First-principles data

According to HSE06, ordered Zr₀.₇₅Ti₀.₂₅OS (space group P4mm) has a calculated Eg of 1.45 eV.

In the lab, SiC (phase not stated) shows a band gap of 3.23 eV (one of several polytypes). At the GW (G₀W₀@r2SCAN) level, SiC (space group Cmc2₁) shows a calculated Eg of 3.47 eV.

At the HSE06 level, GaSiPN₄ (space group I2₁2₁2₁) shows a calculated Eg of 4.91 eV.

According to HSE06, HfOS (space group P4/nmm) has a calculated Eg of 1.96 eV.

According to HSE06, MnScGaS₄ (space group Pnma) has a calculated Eg of 2.26 eV.

At the HSE06 level, Ce2Ta3V3S12 (space group P-62m) shows a calculated Eg of 0.00 eV.

According to PBEsol, Ra₂Pd₂Au (space group Cmce) has a calculated Eg of 0.00 eV.

According to r²SCAN, Sc₂Mo₇Ni (space group P4/mmm) has a calculated Eg of 0.00 eV.

According to HSE06, BaCaPH (space group R3m) has a calculated Eg of 1.92 eV.

At the HSE06 level, Sn₄WO₁₁ (space group P-1) shows a calculated Eg of 3.48 eV.

According to HSE06, Tl4BaTe3 (space group I4/mcm) has a calculated Eg of 0.72 eV.

According to HSE06, NaLiTe (space group Pnma) has a calculated Eg of 3.23 eV.

According to r²SCAN, ordered Mg₀.₅Hg₀.₂₅Cd₀.₂₅ (space group Fm-3m) has a calculated Eg of 0.00 eV.

According to r²SCAN, SiTe₂ (space group I-42d) has a calculated Eg of 1.37 eV.

At the HSE06 level, VSbO₄ (space group P2₁/m) shows a calculated Eg of 3.12 eV.

At the PBEsol level, La5Mg (space group P4/mmm) shows a calculated Eg of 0.00 eV.

According to HSE06, ZnTaWN3 (space group P3m1) has a calculated Eg of 0.00 eV.

According to HSE06, ordered Rb₀.₇₅K₀.₂₅Te (space group Pbam) has a calculated Eg of 0.89 eV.

According to HSE06, K8Bi3Ta5O24 (space group Pm-3m) has a calculated Eg of 2.24 eV.

At the HSE06 level, KCaVO₄ (space group P2₁/c) shows a calculated Eg of 5.73 eV.

According to r²SCAN, HfZrCu (space group C2/m) has a calculated Eg of 0.00 eV.

At the HSE06 level, DyAgSe₂ (space group I4₁md) (remark: 4f levels left out) shows a calculated Eg of 1.44 eV.

According to HSE06, MoO₂Cl₂ (space group C2/m) has a calculated Eg of 2.99 eV.

According to HSE06, Tl₂ZnTe₂ (space group Ibam) has a calculated Eg of 0.97 eV.

When ZrI2 (α (β-MoTe2 type), P21/m) is measured, the band gap is 0.1 eV (approximate, electrical). At the GW (G₀W₀@HSE06) level, ZrI₂ (space group P6₃/mmc) (start: HSE06) shows a calculated Eg of 0.81 eV.

According to r²SCAN, Zn3AsS2 (space group Imm2) has a calculated Eg of 0.00 eV.

According to HSE06, BaBe₈As₂P₄ (space group Immm) has a calculated Eg of 0.00 eV.

At the HSE06 level, Mg₇Sn₂Sb₂ (space group R-3m) shows a calculated Eg of 0.27 eV.

At the HSE06 level, Al₆Sb₄Te₃ (space group Imm2) shows a calculated Eg of 0.68 eV.

According to r²SCAN, YC (space group C2/m) has a calculated Eg of 0.00 eV.

At the r²SCAN level, Nb5Te4 (space group I4/m) shows a calculated Eg of 0.00 eV.

At the r2SCAN+rVV10 level, In₄Te₂S (space group P2/m) shows a calculated Eg of 0.20 eV.